rev-vdW-DF2 run on Tl2LuPtTe4 (space group R-3m) finished: net magnetic moment = 0.0 μB per atom
r²SCAN run on La2LuAl (space group Cmcm) finished: net magnetic moment = 0.0 μB per atom
GGA-PBEsol run on MgAl2Ge3 (space group P2/m) finished: net magnetic moment = 0.0 μB per atom
r²SCAN run on BaPb3Sn2 (space group P-3m1) finished: net magnetic moment = 0.0 μB per atom
r2SCAN+rVV10 run on Cd3Se2Br2 (space group Pmc21) finished: net magnetic moment = 0.0 μB per atom
HSE run on YCuTe2 (space group P3m1) finished: net magnetic moment = 0.0 μB per atom
r2SCAN+rVV10 run on K2Cu2PTe (space group Pmmn) finished: net magnetic moment = 0.0 μB per atom
r²SCAN run on Sc2Cr3O12 (space group Ia-3d) finished: net magnetic moment = 0.0 μB per atom